DFT (r2SCAN) predicts that the KSbSe$_2$(001) surface (P2/c, monoclinic) (12.5 Å film) has an ionization potential of 5.04 eV.
DFT (r2SCAN) gives a sheet of Al$_6$Te$_3$Se$_2$S a computed E$_{gap}$ of 1.85 eV.
MACE-MPA-0+D3(BJ) (machine-learned potential) gives a neutral In-on-Ga antisite in Y2GaInN4 (R-3m) (32-atom cell, from the pure elements) a formation enthalpy of 0.38 eV.
PET-OMat-S (machine-learned potential) predicts that Ru$_2$TaTi (P4/mmm, tetragonal) has an elastic stiffness constant C$_{44}$ of 82.10 GPa, a VRH Poisson's ratio of 0.352, a polycrystalline P-wave velocity of 5.255 km s⁻¹, an isotropic aggregate V$_S$ of 2.508 km s⁻¹ and an elastic-constant Debye temperature T$_D$ of 338.6 K.
r²SCAN+D3(BJ)-ATM gives neutral V$_\text{Ru}$ (site 8 of 8) in RhRu$_{11}$ (Amm2, orthorhombic) (36-atom cell, Ru-rich) (remark: doubtful: it includes the strain energy of another functional's geometry) a formation enthalpy of 3.14 eV.
DFT (PBE) predicts that Zn$_\text{Al}$ in ordered Al$_{0.25}$Ga$_{0.75}$Sb (P-43m, cubic) (1 in 4) (remark: doubtful) has a substitutional energy of 0.26 eV.
DFT (PBEsol) predicts that the ThCr2Si2-type Pd$_2$BaAs$_2$(100) surface (6.7 Å film) has an electron work function of 3.72 eV.
DFT (PBE) gives Ta$_\text{Hf}$ in a sheet of HfWSTe$_3$ (16.7% Ta) (remark: doubtful) an electron work function of 4.80 eV.
rev-vdW-DF2 predicts that a sheet of ordered Sb$_2$S$_{1.5}$Te$_{1.5}$ (Cm, monoclinic) (1 layer) has a computed minimum direct energy gap of 1.010 eV.
PET-OMAD-S (machine-learned potential) gives Al$_2$Ga$_2$InAs$_5$ (R3m, rhombohedral) a mean atomic volume of 23.9 Å3/atom.
DFT (r2SCAN) predicts that neutral Ge$_\text{i}$ in Si$_4$C$_3$Ge (Amm2, orthorhombic) (48-atom cell) has an average DOS within approximately ±0.4 eV of the Fermi level of 0.072 states/eV per atom.
DFT (PBE) predicts that a neutral N vacancy in Ge3N4 (I-43d) (28-atom cell) (remark: doubtful) has a net μ$_{spin}$ per cell of 0.925 μ_B.
SevenNet-0 (machine-learned potential) gives N$_\text{O}$ (site 2 of 10) in MgGe$_2$O$_5$ (Pc, monoclinic) (1 in 20) a substitutional energy of 4.47 eV.
PBE+D4 gives neutral P$_\text{Ga}$ (next to 3 As and 1 P) in Ga$_8$PAs$_6$Sb (Pmm2, orthorhombic) (32-atom cell, from the pure elements) (remark: doubtful: it includes the strain energy of another functional's geometry) a formation enthalpy of 2.40 eV.
DFT (LDA) predicts that a neutral C vacancy (next to 1 Cr, 3 Ti and 2 V) in Ti4VCrC4 (C2/m) (30-atom cell) has a mean radial displacement of the defect's first coordination shell (positive outward) of 0.064 Å and a displacement d$_{max}$ of the most displaced host atom of 0.123 Å.
AM05 gives a neutral P vacancy in MgCdPI (P3m1) (under -1% of biaxial strain in the (0001) plane (on the ordered crystal's own axes), 36-atom cell, from the pure elements) (remark: doubtful: it includes the strain energy of another functional's geometry) a formation enthalpy of 1.63 eV.
DFT (PBE) gives the ordered Al$_{0.5}$In$_{0.5}$N(11-20) surface (R3m, rhombohedral) (6.6 Å film) an electron affinity (EA) of 4.22 eV.
DFT (LDA) gives the (010) surface of ScCu2InO4 (C2/m) (4.8 Å film) an ionization potential of 4.65 eV.
DFT (r2SCAN) gives ordered ThSi$_{0.5}$Ge$_{0.5}$ (Pmc2$_1$, orthorhombic) a mean atomic volume of 25.1 Å3/atom.
LAK predicts that PdLiPt$_3$ (P2/m, monoclinic) (remark: doubtful: it includes the strain energy of another functional's geometry) has a ΔE$_{mix}$ vs. R-3m Pt$_3$Pd$_2$ and R-3m Pt$_3$Li$_2$ of -47.26 meV/atom.
DFT (PBE) predicts that N$_\text{C}$ in VTaC (P3m1, trigonal) (1 in 9) has an average DOS within approximately ±0.4 eV of the Fermi level of 0.483 states/eV per atom.
SevenNet-0 (machine-learned potential) predicts that Cr$_2$MoGe$_6$ (C222, orthorhombic) has a mean atomic volume of 15.0 Å3/atom.
DFT (PBE) predicts that the Al$_4$GeO$_8$(001) surface (C2/m, monoclinic) (15.2 Å film) has an electron affinity (EA) of 4.67 eV.
DFT (r2SCAN) predicts that the In$_3$Mg(100) surface (I4/mmm, tetragonal) (4.6 Å film) has an average DOS within approximately ±0.2 eV of the Fermi level of 0.610 states/eV per atom.
rev-vdW-DF2 predicts that Ga substituting for Ge in GeSb2S4 (R3m) (1 in 4) has a substitutional energy of -0.20 eV.
hybrid DFT (HSE06) gives neutral Si$_\text{Ti}$ in TiSiO$_4$ (F-43m, cubic) (24-atom cell) a computed largest energy gap near the Fermi level of 5.345 eV and a computed highest occupied to lowest unoccupied eigenvalue gap of 5.345 eV.
DFT (LDA) gives Ga$_3$AlP$_2$As$_2$ (Pm, monoclinic) a mean atomic volume of 21.2 Å3/atom.
PET-OMat-S (machine-learned potential) predicts that Ni$_3$FeLu$_2$B$_4$C$_2$ (C222, orthorhombic) has a bulk modulus B of 189 GPa.
rSCAN gives Nb$_2$Al$_2$Sr$_3$BaO$_{12}$ (I4mm, tetragonal) (remark: doubtful) an effective mass of electrons of 0.44 m0.
As measured, CoTe2 (Pnnm) has a formation enthalpy of -19.5 kcal/mol (measured at 603-723 K, corrected to 298 K with estimated heat capacity change, emf cell). MACE-MPA-0 (machine-learned potential) gives orthorhombic CoTe$_2$ (Pnnm, orthorhombic) a formation energy of -0.22 eV atom⁻¹.
DFT (PBEsol) predicts that Mo$_\text{Al}$ (site 3 of 3) in ordered Al$_{1.5}$Ga$_{0.5}$O$_3$ (R3, rhombohedral) (1 in 12) has a net μ$_{spin}$ per cell of 3 μ_B.
DFT (r2SCAN) gives AlGaLu$_2$O$_6$ (C2/m, monoclinic) a harmonic mean of the directional hole effective masses of 2.586 m0.